DFT results

DFT-PBE run on orthorhombic CuZnSn [#69], (110) surface plane, t_film = 4.5 Å finished: average distance from each atom to its closest neighbor = 2.539 Å, film thickness measured between the outermost atomic centers = 4.642 Å, separation of the closest pair of atoms = 2.415 Å